{"compound": "bare TiN(100) surface", "system": "reaction MoCl5 → MoCl4* + Cl* at a full inhibitor layer of ethanethiol (bound by EtSH → C2H5S* + ½ H2; 5.0 per nm²), less one molecule per cell,, 1.78 nm² surface unit cell, gas-phase pressure of 10 Pa", "method": "transition-state theory on optB88-vdW//r2SCAN+rVV10", "remark": "not checked against measurements; from a constrained structure, not a true saddle; the product can fall back, so it assumes a further step that takes 1 s; with estimated vibrations", "log10 of the net rate per site in s⁻¹, ignoring competing reactions (250 °C)": -2.0, "log10 of the net rate per site in s⁻¹, ignoring competing reactions (400 °C)": -1.5, "log10 of the net rate per site in s⁻¹, ignoring competing reactions (550 °C)": -1.1}
{"compound": "OH-terminated monoclinic HfO2(-111) (2.3 terminal and 2.3 bridging OH nm⁻²)", "system": "reaction O-H* + MoCl5 → O-MoCl4* + HCl (with that O pulled off the surface), 1.31 nm² surface unit cell, gas-phase pressure of 10 Pa", "method": "transition-state theory on r2SCAN+rVV10", "remark": "this method missed its lab check on sticking probabilities; a lower path may exist; includes a rearrangement of the surface; other bonds change too; with estimated vibrations", "log10 of the net rate per site in s⁻¹, ignoring competing reactions (150 °C)": -0.9, "log10 of the net rate per site in s⁻¹, ignoring competing reactions (250 °C)": 1.8, "log10 of the net rate per site in s⁻¹, ignoring competing reactions (350 °C)": 3.5, "log10 of the net rate per site in s⁻¹, ignoring competing reactions (450 °C)": 4.0}